Computed values

Y-substituted wurtzite Al0.67Sc0.33N (8.33% cation-site substitution), (0001) film at +2% biaxial strain, one quasi-random Al28Sc16Y4N48 cell, lowest unconstrained path found for polarization reversal in 48 formula units; DFT-r2SCAN (remark: not checked against measurements); polarisation switching barrier: 43.1 meV per formula unit
amorphous SiO2 with 4.1 OH/nm², reaction O-[C4H12NSi]* + Ta(NMe2)5 → O-Ta(NMe2)4* + [C4H12NSi]NMe2 (Ta(NMe2)5 = pentakis(dimethylamido)tantalum) at a full inhibitor layer of bis(dimethylamino)dimethylsilane (bound by SiMe2(NMe2)2 + H* → SiC4H12N* + C2H7N; 2.1 per nm²), less one molecule per cell,, 1.45 nm² cell; HSE06-D3(BJ)//r2SCAN+rVV10 (remark: not checked against measurements; from a constrained structure, not a true saddle; one patch of a glass that a learned potential made; the reference layer relaxed to a lower form; the slab has a lower form); transition-state energy relative to the separated reactants: 1.10 eV; Ea from the adsorbed state: 2.07 eV
intermediate in the aqueous oxidation of the Ge-H bond of Ge(GeH3)2F-H (a cluster model of germanium) by peracetic acid, 3 further explicit waters, etchant at 1 mol/L, multistep oxidation; at this point: adduct; ωB97M-V/SMD//B3LYP-D4; WBI of the Ge–H bond to the leaving group: 0.94; net atomic charge of the germanium centre from intrinsic atomic orbitals: 0.58 e; IAO partial charge of the leaving hydrogen atom: -0.08 e; Wiberg bond index of the newly formed Ge–O bond: 0.17
gaseous Hf(NMe2)(OH)2, name: (dimethylamido)dihydroxohafnium; r2SCAN-D4//ωB97X-D3(BJ) (remark: not checked against measurements); IE_v: 6.24 eV; first adiabatic ionization energy: 6.02 eV; vertical electron affinity: 0.11 eV; AEA: 0.25 eV; anion vertical electron detachment energy (VEDE): 0.68 eV
a-In2O3, O atom (bonded to 3 In; 3.88 Å from the defect) at an O vacancy (charge +2; the missing O was bonded to 3 In; nearest metals In at 2.5 Å, In at 2.9 Å, In at 3.2 Å, In at 3.6 Å and In at 3.8 Å); DFT-r2SCAN (remark: not checked against measurements; a learned potential made the glass; includes a lasting rearrangement of the glass; without the cell's charged background, about 0.2 eV higher per unit of positive charge; with the core hole its sign may differ); initial-state O 1s binding energy relative to the average for oxygen in the defect-free film: -0.35 eV; initial-state oxygen 1s core-electron binding energy minus that of the same atom without the defect: -0.34 eV
single gas-phase pair of neutral Rb and Au atoms, lowest electronic state found; scalar-relativistic r2SCAN; highest occupied molecular orbital (HOMO) energy at r = 2.4 Å: -4.30 eV
zinc blende GaN with Sc on 45.8% of the cation sites, stress-free, one quasi-random Ga26Sc22N48 cell; DFT (LDA) (remark: not checked against measurements); ΔE relative to wurtzite: 79.6 meV per formula unit
the gas-phase reaction CoCp(CO) + Si(OH)(NH2)3 → CoH(OSi(NH2)3)Cp(CO), second reactant: a molecular model of a silanol on nitride; surface modeled: silicon nitride; transition-state theory with Eckart tunneling on PBE0-D3(BJ)//ωB97X-D3(BJ) (remark: not checked against measurements; needs a change of spin, so may be far slower); decadic logarithm of the infinite-pressure rate coefficient in cm³ s⁻¹ molecule⁻¹ for the singlet route at 100 °C: -30.9; decadic logarithm of the infinite-pressure rate coefficient in cm³ s⁻¹ molecule⁻¹ for the singlet route at 200 °C: -28.0; decadic logarithm of the infinite-pressure rate coefficient in cm³ s⁻¹ molecule⁻¹ for the singlet route at 300 °C: -26.1; decadic logarithm of the infinite-pressure rate coefficient in cm³ s⁻¹ molecule⁻¹ for the singlet route at 400 °C: -24.7
amorphous In-Ga-Zn oxide (In:Ga:Zn = 5:1:6), O atom (bonded to 2 In, 1 Ga and 1 Zn; 2.98 Å from the defect) at an O vacancy (charge +2; the missing O was bonded to 2 In and 2 Zn; nearest metals Zn at 1.9 Å, In at 2.2 Å, In at 2.3 Å, Zn at 2.6 Å and Ga at 3.2 Å); LAK on r2SCAN geometries (remark: such values missed their lab check; a learned potential made the glass); electric quadrupole coupling constant C_Q of the O-17 nucleus: 3.38 MHz
(110) ZnF2 surface, reaction Zn* + NH3(g) → Zn(NH3)* at a top Zn atom (originally bonded to 5 F), 1.65 nm² cell; HSE06-D3(BJ)//r2SCAN+rVV10 (remark: not checked against measurements); reaction energy of ligand uptake: -1.52 eV
gas-phase dissociation AsCl2(OtBu) → AsCl(OtBu) + Cl; ωB97M-V//ωB97X-D3(BJ) (remark: not checked against measurements); bond dissociation energy at 0 K: 3.31 eV
the reaction SiH4* → SiH3* + H* on Si-terminated tetragonal MoSi2(112) precovered with 7.3 O per nm², 1.24 nm² cell; optB88-vdW//rev-vdW-DF2 (remark: not checked against measurements; the surface itself rearranges; the layer rearranges into a lower form than its reference; the layer has a lower arrangement that the search missed; may include a further rebuilding of the surface); ΔE_rxn (species adsorbed separately): -1.14 eV
gaseous SbCl2(NMe2), name: dichloro(dimethylamido)antimony; ωB97X-D3(BJ); charge on the Sb atom from Hirshfeld population analysis (HPA): 0.49 e; min. signed Hirshfeld charge on one Cl atom: -0.21 e; highest Hirshfeld charge on any Cl atom: -0.18 e; q_Hirshfeld(NMe2): -0.11 e
monoclinic Al1 Cu1 (C2/m, #12), Cu vacancy defect, cell with β = 125°; RPBE (remark: the same calculation in r2SCAN missed its lab check on diffusion in compounds); migration energy along a: 1.16 eV; activation energy for diffusion along a (formation + migration), stoichiometric crystal at 300 °C: 1.48 eV; activation energy for migration along [010]: 1.16 eV; activation energy for diffusion along b (formation + migration), stoichiometric crystal at 300 °C: 1.48 eV
pre-reactive complex for gas-phase ligand exchange between SiCl(CH3)3 and Al(CH3)3 to form Si(CH3)4 and Al(CH3)2Cl, singlet; ωB97M-V//ωB97X-D3(BJ) (remark: not checked against measurements); enthalpy change from the free reactants at 298 K: -36.2 kJ/mol
amorphous In-Ga-Zn-O (In:Ga:Zn = 3:2:1), O atom (neighbours Ga at 1.84 Å (which has 3 O), Ga at 1.92 Å (4 O), In at 2.12 Å (6 O); 2.73 Å from the defect) at an O vacancy (charge +1; the missing O was bonded to 3 In and 1 Ga; nearest metals Ga at 1.8 Å, In at 2.3 Å, In at 2.6 Å, In at 2.7 Å and In at 3.7 Å); HSE06 on r2SCAN geometries (remark: not checked against measurements; a learned potential made the glass; this form is never the stable one in HSE06); contact hyperfine parameter for O-17: -71.3 MHz; smallest-magnitude principal value of the ¹⁷O hyperfine tensor: -61.9 MHz; ¹⁷O HFC tensor principal value of intermediate magnitude: -62.5 MHz; ¹⁷O hyperfine tensor eigenvalue of greatest magnitude: -89.5 MHz
As1 Ga1, P substitutional on Ga, neutral, 1e20 defects/cm³; HSE06 (partly with r2SCAN force constants) + T-matrix and Boltzmann transport (remark: the same calculation in r2SCAN missed its lab check; from a small supercell, whose images affect the defect strongly; the force constants are rough); κL at 200 K: 20.9 W/(m K); κL at 400 K: 13.4 W/(m K); κL at 600 K: 9.89 W/(m K)
reaction MoCp2Cl* + Al(CH3)3Cl* → Mo(CH3)Cp2Cl* + Al(CH3)2Cl* on Mo(110); optB88-vdW//rev-vdW-DF2 (remark: the same calculation in rev-vdW-DF2 missed its lab check; a pose with a barely broken bond is lower; close to its periodic image, so may depend on the cell's size; the barrier may be far too high, as the path may not begin at the reactant's lowest pose; only an estimate, as no saddle converged); Ea relative to separately adsorbed reactants: 2.13 eV
amorphous In-Zn-O with In:Zn = 1:5, O atom (bonded to 2 In and 2 Zn; 3.19 Å from the defect) at an O vacancy (charge 0; the missing O was bonded to 3 In and 2 Zn; nearest metals In at 1.5 Å, Zn at 2.2 Å, Zn at 2.3 Å, In at 2.6 Å and In at 2.6 Å); DFT-r2SCAN (remark: such values missed their lab check; a learned potential made the glass); electric quadrupole coupling constant C_Q of the O-17 nucleus: -2.46 MHz; quadrupolar asymmetry: 0.82
single gas-phase pair of neutral Zn and Tl atoms, lowest electronic state found; scalar-relativistic r2SCAN; highest occupied molecular orbital (HOMO) energy at r = 2.4 Å: -3.49 eV; highest occupied molecular orbital (HOMO) energy at r = 2.6 Å: -3.35 eV
single Ta atom on unsupported monolayer hexagonal BN with a six-atom ring hole passivated by 6 H, one per rim atom; HSE06+rVV10 on r2SCAN+rVV10 geometries (remark: the same calculation in r2SCAN+rVV10 missed its lab check; a lower state that displaces an atom of the sheet isn't counted); E_bind at the most favourable binding site, free-atom reference, positive when bound: 1.43 eV; lowest-energy-site energy with respect to an adatom on the pristine monolayer: -0.75 eV
shorted FeCAP made of (111)-oriented Pca21 Hf0.5Zr0.5O2 and Ru(0001) electrodes, 6 cation planes thick, ordered alloy, hcp Ru strained to fit the film, abrupt single-domain model, polarization counted from cubic fluorite, with 1/2 F added for each outermost cation at its top interface, polarized away from the top interface; r2SCAN+rVV10 (remark: not checked against measurements; includes any change in the interface's reconstruction); energy change from the stoichiometric interface (relative to F2 at 0 K, uncorrected): -3.45 eV per F added
reaction Ti(N(CH3)2)2* → Ti(CH3NCH2)(N(CH3)2)* + H* on Si-terminated C54-TiSi2(111); harmonic transition-state theory on rev-vdW-DF2 (remark: this method missed its lab check on barriers; the barrier may be too low, as DFT didn't follow the whole path); 200 °C forward rate constant, log10(k/s⁻¹): 4.2; 300 °C forward rate constant, log10(k/s⁻¹): 5.6; 400 °C forward rate constant, log10(k/s⁻¹): 6.7; lg(k_rev/s⁻¹) at 300 °C, site-normalised, unit coverages: 7.1
gas-phase reaction Rh(thd)(CO)2 → Rh(thd)(CO) + CO, thd: 2,2,6,6-tetramethyl-3,5-heptanedionato; a collision-limit estimate on ωB97M-V//PBE0-D3(BJ) (remark: not checked against measurements); log10 k∞ (s⁻¹), upper bound, 200 °C: -3.5; log10 k∞ (s⁻¹), upper bound, 300 °C: 0.3; log10 k∞ (s⁻¹), upper bound, 400 °C: 3.0
amorphous In-Ga-Zn-O (In:Ga:Zn = 1:1:2), O atom (bonded to 2 In and 2 Zn at 1.94 to 2.29 Å), defect-free, quenched sample 2; DFT-r2SCAN (remark: such values missed their lab check; a learned potential made the glass); electric quadrupole coupling constant C_Q of the O-17 nucleus: 1.95 MHz; quadrupolar asymmetry: 0.71
gas-phase reaction [Zr(iPr)4]2 → 2 Zr(iPr)4; PBE0-D3(BJ) (remark: not checked against measurements; the dimer is a loose pair); dissociation enthalpy at 298 K: 32.9 kJ/mol; entropy change of the reaction at 298 K and 1 bar: 209 J/(mol K)
reaction ScHCp2* + H* → ScCp2* + H2* on Al/Sc-terminated Al3Sc(111); optB88-vdW//rev-vdW-DF2 (remark: this method puts whole depositions too far uphill); ΔE_rxn (species adsorbed separately): 0.57 eV
amorphous In-Ga-Zn oxide (In:Ga:Zn = 2:1:3), O atom (bonded to 2 In and 1 Ga; 3.15 Å from the defect) at an O vacancy (charge 0; the missing O was bonded to 2 In, 1 Ga and 1 Zn; nearest metals In at 1.9 Å, In at 2.2 Å, Ga at 2.4 Å, Zn at 3.0 Å and Zn at 3.4 Å); DFT-r2SCAN (remark: not checked against measurements; a learned potential made the glass; includes a lasting rearrangement of the glass; with the core hole its sign may differ); initial-state O 1s binding energy relative to the average for oxygen in the defect-free film: -0.31 eV; initial-state oxygen 1s core-electron binding energy minus that of the same atom without the defect: 0.06 eV
wurtzite AlN with Ca on 8.33% of the cation sites and Hf on 8.33% of the cation sites, stress-free, one quasi-random Al40Ca4Hf4N48 cell, single domain; DFT-HSE06 (remark: not checked against measurements); e33 piezoelectric coefficient: 1.74 C/m²; e31 piezoelectric coefficient: -0.64 C/m²; e15 piezoelectric coefficient: -0.34 C/m²; effective thin-film piezoelectric coefficient e31,f: -1.36 C/m²
Ga1 P1, antisite P on the Ga sublattice, charge +2, atom: P with 4 P at 2.24 Å, part of the defect; PBEsol ΔSCF on r2SCAN geometries (remark: such values missed their lab check, which had only other elements; less sure, as charge may have moved towards the hole); binding-energy shift of the P 2p photoemission peak from its position in the defect-free material: 3.25 eV
the reaction BC* → B* + C* on Al-terminated Al3Ti(110); r2SCAN+rVV10//rev-vdW-DF2 (remark: the same calculation in rev-vdW-DF2 missed its lab check; the saddle has no imaginary mode on a rigid slab; the surface itself rearranges); forward barrier Ea,fwd, referenced to the adsorbed reactant: 2.21 eV
the aqueous cleavage of the Si-O bond of Si(OH)3-OSiF3 (a cluster model of SiO2) by water, 3 further explicit waters, in pure water, an alternative to the lowest path found, associative path; LC-ωPBE-D3(BJ)/SMD//B3LYP-D4 (remark: this method missed its lab check); maximum Gibbs energy rise from the reactants or any minimum to a later transition state at 25 °C: 86.0 kJ/mol